First-principles data

orthorhombic BaIn (001) surface (Cmcm, no. 63), 11.0 Å slab / mTASK / DOS within ~0.2 eV of EF: 0.779 states/eV per atom
orthorhombic SrIrIn2Ga2 (001) surface (Pmma, no. 51), 21.8 Å slab / HSE06 / computed electronic band gap: 0.0 eV
orthorhombic Mg2HgZn2Te5 (Imm2, no. 44) / r2SCAN / computed largest eigenvalue gap in the neighborhood of the Fermi level: 1.394 eV / computed gap between the highest occupied and lowest unoccupied levels: 1.394 eV
orthorhombic Pd4Au3 (010) surface (Immm, no. 71), 3.9 Å slab / r2SCAN / E_vac − EF: 5.2 eV
rhombohedral CsReCl6 (11-20) surface (R-3, no. 148), 4.7 Å slab / LDA / maximum local spin moment: 1.327 Bohr magnetons
tetragonal BaZn2Sb2 (100) surface (P4/nmm, no. 129), 10.1 Å slab / LDA / E_vac − EF: 3.9 eV
monoclinic CdZn7SeTe7 (Pm, no. 6), Zn_i^{×} center, calculated in a cell of 32 atoms / HSE06 / computed largest eigenvalue gap in the neighborhood of the Fermi level: 0.813 eV / computed gap between the highest occupied and lowest unoccupied levels: 0.813 eV
SrNiO3 (P63mc), (10-10) surface, 9.3 Å film / PBEsol / computed electronic band gap: 1.1 eV
rhombohedral Ca2Rh3Ni (R-3m, no. 166) / BEEF-vdW / DOS within ~0.4 eV of EF: 0.912 states/eV per atom
monoclinic Ba3LaO4 (C2/m, no. 12) / r2SCAN / lattice constant a: 12.76 Å / cell parameter along the b axis: 3.808 Å / lattice constant c: 6.682 Å / theoretical density: 6.401 g cm⁻³ / mean NN distance: 2.586 Å / β angle of the conventional unit cell: 100.7 deg
LaIr2Al3 (P6/mmm), neutral Al interstitial, 36-atom cell, from the pure elements / PET-OMat-S (machine-learned potential) / energy of formation: 1.9 eV
hexagonal ZrAuCu (11-20) surface (P-6m2, no. 187), 8.9 Å slab / PBEsol / E_vac − EF: 4.4 eV
tetragonal Zr3PdZn2 (P4/mmm, no. 123), V_Zn^{×} center, calculated in a cell of 24 atoms / r2SCAN / average outward breathing displacement of the defect's nearest neighbours: -0.065 Å / largest displacement magnitude among host-lattice atoms: 0.071 Å
tetragonal ScNbPd14 (P4/mmm, no. 123), Li_Pd center (site 2 of 5), 1 of 28 replaced / PBEsol / substitution energy: -1.1 eV
La4O (Pm-3m) / SevenNet-l3i5 (machine-learned potential) / bulk modulus: 52 GPa
orthorhombic Hf2NiC (Cmcm, no. 63) / HSE06 / DOS within ~0.2 eV of EF: 0.298 states/eV per atom
triclinic MoSCl3 (P-1, no. 2), P_S center, 1 of 8 replaced / rVV10 / total spin magnetic moment of the cell: 7 Bohr magnetons / maximum local spin moment: 0.733 Bohr magnetons
monoclinic InGa5Sb6 (P2, no. 3), P_Sb center (next to 3 Ga and 1 In), 1 of 12 replaced / r²SCAN+D3(BJ) / substitution energy: -0.2 eV
monoclinic Al3GaTeSeS2 (Pm, no. 6) / HSE06 (remark: doubtful: it includes the strain energy of another functional's geometry) / heat of formation: -0.7 eV per atom
tetragonal Ca4Sb2N (100) surface (I4/mmm, no. 139), 11.8 Å slab / TM / DOS within ~0.2 eV of EF: 0.580 states/eV per atom
MnRh3Ga2 (P-3m1) / PBEsol / lattice constant a: 4.226 Å / lattice constant c: 5.188 Å / theoretical density: 10.41 g cm⁻³ / mean NN distance: 2.565 Å / minimum interatomic distance: 2.550 Å
ZrIrAs (P-62m) / PET-MAD-S 1.6 (machine-learned potential) / GH: 61.65 GPa / VRH-averaged elastic modulus E: 164.9 GPa / elastic modulus C11: 266.2 GPa / elastic modulus C12: 135.6 GPa / elastic modulus C13: 130.2 GPa / elastic modulus C33: 210.9 GPa
tetragonal SrNbO3, H_i^{×} center, 30-atom supercell, elemental reference states / MACE-MPA-0 (machine-learned potential) / energy of formation: 0.9 eV
Al2AsSb (C2/m), Ge substituting for Sb, 1 in 18 / r2SCAN (remark: doubtful: it includes the strain energy of another functional's geometry) / substitution energy: 0.4 eV
tetragonal Ba2Pd4SnSb3 (P-4m2, no. 115), V_Ba^{×} center, calculated in a cell of 30 atoms / r²SCAN+SOC / DOS within ~0.4 eV of EF: 0.518 states/eV per atom
Ta8Pt (I4/mmm), neutral Pt-on-Ta antisite (8-fold site), 27-atom cell / r²SCAN+SOC / DOS within ~0.4 eV of EF: 0.815 states/eV per atom
CoAu2AgIn (P3m1) / HISS / DOS within ~0.2 eV of EF: 0.254 states/eV per atom / spin polarization near the Fermi level: -5.48 % / maximum local spin moment: 2.000 Bohr magnetons
monoclinic Hf5Zr2C3N4 (Cm, no. 8), Ti_Zr center (next to 3 C and 3 N), 1 of 6 replaced / PBEsol / substitution energy: 0.4 eV
orthorhombic Mo3VS4Te4 (Imm2, no. 44) / rVV10 / DOS within ~0.4 eV of EF: 0.449 states/eV per atom
MgCdS2 (Pna21), (100) surface, 7.1 Å film / HSEsol / computed Eg^dir: 3.357 eV
tetragonal CuAl2Se4 (P-42m, no. 111) / r²SCAN-L / DOS within ~0.4 eV of EF: 0.538 states/eV per atom
BaPtPdIn2 (P4/nmm), neutral Pd vacancy, 30-atom cell / rev-vdW-DF2 / DOS within ~0.4 eV of EF: 0.576 states/eV per atom